Calculated properties

* WMo2Si6 (space group C222, No. 21), substitutional Re impurity at the W site, 1 in 4: r2SCAN meta-GGA a 4.578 angstrom, lattice parameter b 7.941 angstrom, lattice parameter c 6.591 angstrom, avg. dopant–NN distance (10 neighbors) 2.616 angstrom, relative variation of the volume per atom -0.146 %
* ordered Sn0.25Ge0.75 (space group P3m1, No. 156): r2SCAN+rVV10 density of states within about 0.4 eV of the Fermi energy 0.076 states/eV per atom